Calculated properties

| Compound | Space group | Theory | Result |
|---|---|---|---|
| Pd2 Pt1 Sn1 | F-43m | r²SCAN | formation energy -0.42 eV per atom |
| As1 Ga1 Ni6 | P4/mmm | r²SCAN | interband ε2 (0.5 eV) 43; interband ε2 (0.75 eV) 44; interband ε2 (1 eV) 77; interband ε2 (1.25 eV) 68; interband ε2 (1.5 eV) 57; interband ε2 (2 eV) 25 |